DFT results

oxygen vacancy with an added fluorine atom near the interface of Al₂O₃ deposited on GaN(0001), Ga-face (0001) GaN/a-Al₂O₃ interface 1, 4.8 Å into the Al₂O₃ by DFT-r2SCAN (remark: one site in one model; shallow levels aren't counted) -> q (E_VBM ≤ EF ≤ E_CBM, GaN) 1 e
H-terminated Si(001)-(2×1) with nonrebonded SB steps, reaction H(g) + H* → H2(g) (abstraction by a radical) at a surface Si atom at a step's edge, 4.73 nm² surface cell by r2SCAN+rVV10 -> zero-point vibrational contribution to the energy of reaction, from isolated reactants to isolated products 0.06 eV
amorphous InGaO_x (In/Ga = 3/1), O atom (bonded to 1 In and 2 Ga; to 2 In and 2 Ga without the defect; 3.15 Å from the defect) at an O vacancy (charge +2; the missing O was bonded to 2 In and 1 Ga; nearest metals Ga at 2.1 Å, In at 2.5 Å, In at 2.7 Å, In at 3.1 Å and In at 3.2 Å) by HSE06 on r2SCAN geometries (remark: such values missed their lab check; a learned potential made the glass) -> electric quadrupole coupling constant C_Q of the O-17 nucleus 4.32 MHz
C diffusion along the Σ7 (21-30)[0001] symmetric tilt grain boundary in hcp Ru by RPBE (remark: the same calculation in r2SCAN missed its lab check) -> interstitial C migration energy along [0001] 0.68 eV, interstitial C migration energy along [45̄10] 1.68 eV
ring cleavage of surface-bound cyclo[C(CH₃)(O)CHCHCHCH] to give the open-chain species CH₃C(O)CHCHCHCH* on Pt(111) by harmonic transition-state theory on RPBE//rev-vdW-DF2 -> decadic logarithm of the forward rate coefficient in s⁻¹ at 200 °C 5.4, decadic logarithm of the forward rate coefficient in s⁻¹ at 300 °C 6.9, decadic logarithm of the forward rate coefficient in s⁻¹ at 400 °C 7.9, log10(k_rev/s⁻¹) at 300 °C 1.0
hydroxyl-covered monoclinic ZrO₂(1̄11) with a bridging OH density of 4.5 × 10¹⁴ cm⁻², surface O atom (bonded to H and Zr, and to Si of the adsorbate; donating an H bond to Cl; 0.9 Å above the adsorbate-free surface's top heavy atom) beside intact adsorbed Si2Cl6, θ = 0.75 nm⁻² by r2SCAN+rVV10 (remark: partly dissociated, with a bond stretched by over 18%; a bond of the surface opens) -> r(O-H) 0.97 Å, r(O-Zr) 2.20 Å, O–Si bond length to the adsorbate 1.76 Å, donated H-bond length (H···Cl) 2.25 Å
protolytic elimination of CH₄ from Al(CH₃)₃ + PH₃ to form Al(CH₃)₂(PH₂) in the gas phase by ωB97X-D3(BJ) -> activation entropy at 298 K and 1 bar relative to the separated reactants on the singlet surface -151.4 J/(mol K), ZPVE term in the enthalpy barrier for the singlet channel with respect to infinitely separated reactants 3.6 kJ mol⁻¹
H interstitial defect in a low-density amorphous InGaZnO₄ network (4.75 g cm⁻³), sample #3 (168 atoms), Fermi level at the CBM, relative to ½H₂ by DD-PBE0 (remark: a learned potential made the glass; the activation energy is too high, to judge by measurements) -> E_f + Em (lowest formation energy, long-range migration barrier), q = +1 1.12 eV
Al₃Ni₂ in P3̄m1, rhodium diffusion via vacancies, substitutional on the Al site, paired with V_Al by PBEsol on r2SCAN geometries (remark: not checked against measurements; the host rearranges differently round the pair and the lone vacancy; in the lowest pair an atom of Ni has filled the Al vacancy and left its own site empty) -> vacancy–solute binding energy, positive for attraction 0.53 eV
zinc-blende SiC, aluminum-for-silicon substitution adjacent to the carbon vacancy, 3C polytype, charge 0, spin 1/2, about Cs symmetry, nucleus: Si with 3 C at 1.86 to 1.91 Å, 3.22 Å from the atom with the most spin, mean of 2 alike by DD-PBE0 on HSE06 geometries -> ∫(ρ↑ − ρ↓) dV over the atom's Voronoi cell 0.107 electrons
amorphous InZnO_x (In/Zn = 2/1), O atom (bonded to 2 In and 1 Zn; 3.04 Å from the defect) at an O vacancy (charge +2; the missing O was bonded to 3 In; nearest metals In at 2.3 Å, In at 2.3 Å, In at 2.4 Å, Zn at 3.1 Å and In at 3.6 Å) by DFT-r2SCAN (remark: not checked against measurements; a learned potential made the glass; without the cell's charged background, about 0.2 eV higher per unit of positive charge; with the core hole its sign may differ) -> O 1s binding energy shift without final-state effects, relative to the O average in the defect-free film 0.09 eV, O 1s binding energy shift in the initial-state approximation, relative to the same atom without the defect 0.69 eV
TS3 for Ti–O bond cleavage in Ti(OH)₃-OTi(OH)₃ (TiO₂ cluster model) by aqueous HF₂⁻, 6 further explicit waters, etchant at 1 mol/L, a path on which the metal first binds the new group; at this point: Ti-O breaks by ωB97M-V/SMD//B3LYP-D4 -> WBI(Ti–O_leaving) 0.05, IAO charge on the central Ti atom 1.44 e, q_IAO(leaving O) -0.68 e
wurtzite GaN, cadmium-for-gallium substitution, charge 0, spin 1/2, about Cs symmetry, nucleus: Ga with 4 N at 1.91 to 1.95 Å, 4.77 Å from the atom with the most spin, mean of 2 alike by DD-PBE0 on HSE06 geometries (remark: the isotropic part lacks core polarization) -> isotropic hyperfine parameter a(⁶⁹Ga) -13.8 MHz, dipolar hyperfine coupling T(⁶⁹Ga) (A∥ = A_iso + 2T) 0.92 MHz
hydroxyl-covered monoclinic HfO₂(1̄11) with OH densities of 2.3 nm⁻² (terminal) and 2.3 nm⁻² (bridging), Cl atom (in AlClHO; bonded to Al) of the adsorbed product of the step O-AlMeCl* + H2O → O-AlCl(OH)* + CH4 (earlier: AlMe2Cl monomer binds at O-H and loses Me as CH4), θ = 0.76 nm⁻² by HSE06 ΔSCF on r2SCAN+rVV10 geometries (remark: not checked against measurements; the product may have lower forms) -> Cl 2p3/2 CLS relative to Cl bonded to Al in gas-phase dimethylaluminium chloride -0.85 eV
Ir(111) (clean), band of the antisymmetric C-H stretch of CH3 bonded to N (the 2nd highest in wavenumber of 3 such; 8 modes per cell) at the reacting site after the step Hf(NMe2)4 → Hf(NMe2)3* + NMe2*, cell area 1.0 nm² by r2SCAN+rVV10 (remark: the product may have lower forms) -> ⟨d⟩ of the stretching bonds 1.097 Å, bond-projected interatomic force constant in Cartesian coordinates 28.5 eV/Å²
Ga₂O₃ (amorphous), Ga atom (bonded to 4 O; to 5 O without the defect; 3.76 Å from the defect) at an O vacancy (charge +2; the missing O was bonded to 3 Ga; nearest metals Ga at 1.9 Å, Ga at 1.9 Å, Ga at 2.0 Å, Ga at 3.1 Å and Ga at 3.2 Å) by DFT-r2SCAN (remark: not checked against measurements; a learned potential made the glass; without the cell's charged background, about 0.2 eV higher per unit of positive charge; with the core hole its sign may differ) -> Ga 1s binding energy shift without final-state effects, relative to the Ga average in the defect-free film -0.01 eV, Ga 1s binding energy shift in the initial-state approximation, relative to the same atom without the defect 0.12 eV
the second intermediate in the aqueous cleavage of the Si-H bond of SiH(NH2)2-H (a cluster model of hydrogen-rich nitride or polysilazane) by water, 3 further explicit waters, in pure water, associative path; at this point: adduct by B3LYP-D4/C-PCM -> length of the Si–H bond to the leaving group 1.488 Å, new Si–O bond length 1.753 Å, angle between the newly bound group and the leaving group at the reaction center 97 deg
initially bare Mo(100), then modified (added F: 15.2 per nm²), recoil ejection of F from the surface, kick along the outward normal to the F atom, which has 2 F-Mo bonds to the surface and is outermost, 0.79 nm² cell at 0 K, one trajectory after a recoil of 4.841 eV by r2SCAN molecular dynamics -> backward pull on the F atom 7.97 fs into the trajectory 2.99 eV/Å, backward pull on the F atom 17.63 fs into the trajectory 2.72 eV/Å, backward pull on the F atom 28.24 fs into the trajectory 1.66 eV/Å, backward pull on the F atom 45.9 fs into the trajectory 0.64 eV/Å, backward pull on the F atom 72.05 fs into the trajectory 0.21 eV/Å
BAs (F-43m) with S on 1.56% of the As sites (5.7×10²⁰ cm⁻³), periodic array of neutral dopants, at the undoped r2SCAN lattice, no spin-orbit coupling by TASK on r2SCAN geometries (remark: not checked against measurements) -> doping-induced energy shift of the bottom level of the split CB edge manifold -0.088 eV, spectral weight of the lowest level of the split conduction band edge 80 %, doping-induced shift of the second-lowest level of the split conduction band edge -0.034 eV, spectral weight of the second-lowest level of the split conduction band edge 15 %
In-Ga-Zn oxide (amorphous, 2:1:3 metal atomic ratio), Ga atom (bonded to 4 O at 1.81 to 1.85 Å), non-defective cell, melt-quench realization 4 by LAK on r2SCAN geometries (remark: such values missed their lab check; a learned potential made the glass) -> ⁷¹Ga quadrupolar coupling constant C_Q 13.7 MHz
amorphous InGaO_x (In/Ga = 1/1), O atom (bonded to 1 In and 3 Ga; 3.27 Å from the defect) at an O vacancy with one H 3.4 Å away (charge -1; as H on metal; the missing O was bonded to 3 In and 1 Ga; the metals nearest to the vacant site are In at 1.5 Å, In at 2.0 Å, Ga at 2.2 Å, In at 3.3 Å and Ga at 3.6 Å) by LAK on r2SCAN geometries (remark: such values missed their lab check; a learned potential made the glass; metals trap two of the electrons, and in HSE06 such forms are almost never as stable as charge +1) -> electric quadrupole coupling constant C_Q of the O-17 nucleus 3.26 MHz
HfO₂:Y (Pca2₁, Y on 12.5% of cation sites, 3.12% of O sites vacant for charge balance), dopants filling adjacent (010) cation planes in turn, Hf₂₈Y₄O₆₂ cell at zero stress, coherent polarization reversal in which polar layers become spacers and vice versa by r2SCAN+rVV10 (remark: this method missed its lab check; real films switch at far lower fields) -> Ec,int from the path's maximum slope, forward direction 12.0 MV/cm, intrinsic Ec from the steepest slope of the path (backward) 9.4 MV/cm
vapor-phase oxidative addition (OA) step RhH(PF₃)₃ + SiH₂Cl₂ → RhH(SiH₂Cl)Cl(PF₃)₃ by transition-state theory with Eckart tunneling on PBE0-D3(BJ)//ωB97X-D3(BJ) (remark: the same calculation in ωB97M-V missed its lab check on rates; may be far slower at low pressure) -> log₁₀ of the second-order rate constant (cm³ molecule⁻¹ s⁻¹) in the infinite-pressure limit at 100 °C -19.7, log₁₀ of the second-order rate constant (cm³ molecule⁻¹ s⁻¹) in the infinite-pressure limit at 200 °C -19.0, log₁₀ of the second-order rate constant (cm³ molecule⁻¹ s⁻¹) in the infinite-pressure limit at 300 °C -18.5, log₁₀ of the second-order rate constant (cm³ molecule⁻¹ s⁻¹) in the infinite-pressure limit at 400 °C -18.1
a Si dangling bond (backed by two Si and one O) near the interface of HfO2/SiO2 on Si(001), 0.6 Å into the Si from interface 1, the upper (001) face of Si against SiO2, total charge 0, reaction: Si• + H2 → Si-H + H by RPBE (remark: one path at one site in one model; the same calculation in HSE06 missed its lab check) -> E(separated products) − E(separated reactants) 1.26 eV